First-principles data

We ran r²SCAN+rVV10 shifted to the HSE06 gap on C12H17N4O6P (Pmn2_1, #31) and found that its direct absorption onset at α = 1 μm⁻¹ is 4.45 eV, its calculated offset of the absorption onset above the band gap is 0.36 eV, its direct absorption onset at α = 10 μm⁻¹ is 4.72 eV, its α at 589 nm (direct transitions only) is 0.00 per μm and its photovoltaic efficiency limit of a 0.5 μm film from direct optical transitions is 0.0 %.
We ran r²SCAN shifted to the HSE06 gap on Li6NpO6 (R-3m, #166) and found that its direct absorption onset at α = 1 μm⁻¹ is 5.07 eV, its calculated offset of the absorption onset above the band gap is 0.75 eV, its direct absorption onset at α = 10 μm⁻¹ is 5.43 eV, its α at 589 nm (direct transitions only) is 0.00 per μm and its photovoltaic efficiency limit of a 0.5 μm film from direct optical transitions is 0.0 %.
When SrCu(TeO3)2 (C2/c, #15) is calculated with r²SCAN shifted to the HSE06 gap, the direct absorption onset at α = 1 μm⁻¹ is 3.79 eV, the calculated offset of the absorption onset above the band gap is 0.00 eV, the direct absorption onset at α = 10 μm⁻¹ is 3.80 eV, the α at 589 nm (direct transitions only) is 0.00 per μm and the photovoltaic efficiency limit of a 0.5 μm film from direct optical transitions is 0.2 %.
When thallium tin trichloride (Cmcm, #63) is calculated with r²SCAN+rVV10 shifted to the HSE06 gap, the direct absorption onset at α = 1 μm⁻¹ is 3.17 eV, the calculated offset of the absorption onset above the band gap is 0.58 eV, the direct absorption onset at α = 10 μm⁻¹ is 3.43 eV, the α at 589 nm (direct transitions only) is 0.00 per μm and the photovoltaic efficiency limit of a 0.5 μm film from direct optical transitions is 3.4 %.
When ordered LaOI0.25Cl0.75 (P4mm, #99) is calculated with r²SCAN+rVV10 shifted to the HSE06 gap, the direct absorption onset at α = 1 μm⁻¹ is 5.25 eV, the calculated offset of the absorption onset above the band gap is 0.43 eV, the direct absorption onset at α = 10 μm⁻¹ is 6.06 eV, the α at 589 nm (direct transitions only) is 0.00 per μm and the photovoltaic efficiency limit of a 0.5 μm film from direct optical transitions is 0.0 %.
We ran r²SCAN+U shifted to the HSE06 gap on Zn2CoWO6 (R3) and found that its direct absorption onset at α = 1 μm⁻¹ is 3.48 eV, its calculated offset of the absorption onset above the band gap is 0.15 eV, its direct absorption onset at α = 10 μm⁻¹ is 3.79 eV, its α at 589 nm (direct transitions only) is 0.00 per μm and its photovoltaic efficiency limit of a 0.5 μm film from direct optical transitions is 1.5 %.
When Ag(BF4)2 (C2/m, #12) is calculated with r²SCAN+rVV10 shifted to the HSE06 gap, the direct absorption onset at α = 1 μm⁻¹ is 2.79 eV, the calculated offset of the absorption onset above the band gap is 0.05 eV, the direct absorption onset at α = 10 μm⁻¹ is 3.68 eV, the α at 589 nm (direct transitions only) is 0.00 per μm and the photovoltaic efficiency limit of a 0.5 μm film from direct optical transitions is 3.8 %.
We ran r²SCAN shifted to the HSE06 gap on ordered Sr2NBr0.5Cl0.5 (R-3m, #166) and found that its direct absorption onset at α = 1 μm⁻¹ is 2.95 eV, its calculated offset of the absorption onset above the band gap is 0.02 eV, its direct absorption onset at α = 10 μm⁻¹ is 3.67 eV, its α at 589 nm (direct transitions only) is 0.00 per μm and its photovoltaic efficiency limit of a 0.5 μm film from direct optical transitions is 5.1 %.
We ran r²SCAN shifted to the HSE06 gap + spin-orbit coupling on KHI (R3m) and found that its direct absorption onset at α = 1 μm⁻¹ is 5.19 eV, its calculated offset of the absorption onset above the band gap is 0.02 eV, its direct absorption onset at α = 10 μm⁻¹ is 5.64 eV, its α at 589 nm (direct transitions only) is 0.00 per μm and its photovoltaic efficiency limit of a 0.5 μm film from direct optical transitions is 0.0 %.
When K3PaF8 (I4/mmm, #139) is calculated with r²SCAN shifted to the HSE06 gap, the direct absorption onset at α = 1 μm⁻¹ is 6.92 eV, the calculated offset of the absorption onset above the band gap is 0.17 eV, the direct absorption onset at α = 10 μm⁻¹ is 7.00 eV, the α at 589 nm (direct transitions only) is 0.00 per μm and the photovoltaic efficiency limit of a 0.5 μm film from direct optical transitions is 0.0 %.
We ran r²SCAN shifted to the HSE06 gap on SrGaH5 (Pnma) and found that its direct absorption onset at α = 1 μm⁻¹ is 4.81 eV, its calculated offset of the absorption onset above the band gap is 0.21 eV, its direct absorption onset at α = 10 μm⁻¹ is 5.10 eV, its α at 589 nm (direct transitions only) is 0.00 per μm and its photovoltaic efficiency limit of a 0.5 μm film from direct optical transitions is 0.0 %.
When TbErO2(O2) (Cm, #8) is calculated with r²SCAN shifted to the HSE06 gap (remark: 4f levels left out), the direct absorption onset at α = 1 μm⁻¹ is 5.99 eV, the calculated offset of the absorption onset above the band gap is 0.27 eV, the direct absorption onset at α = 10 μm⁻¹ is 6.11 eV, the α at 589 nm (direct transitions only) is 0.00 per μm and the photovoltaic efficiency limit of a 0.5 μm film from direct optical transitions is 0.0 %.